Calculated properties

crystal & space group & system & functional & calculated energy gap [eV] & lab value \\
\hline
ZnTe (zinc telluride) & #216 & - & DFT (PBE) & 1.10 & band gap = 2.25 eV (cubic, 300 K) \\
Sn$_3$Si$_5$ & #215 & - & B3LYP & 1.66 & - \\
Rh6PtNi & P-6m2 & - & DFT (PBEsol) & 0.00 & - \\
LaGeAlTiO6 & F-43m & - & SCAN & 2.84 & - \\
SnGeO4 & I41/a & - & HSE06@PBE & 2.58 & - \\
Cd$_3$MgSe$_2$Te$_2$ & #156 & - & PBE0@PBE & 1.82 & - \\
Na$_4$BrCl$_3$ & #221 & +4.5% biaxial strain in the (001) plane & HSE06@PBE & 5.85 & - \\
Pb$_4$Ge$_2$Se$_4$TeS & #38 & - & DFT (PBEsol) & 0.49 & - \\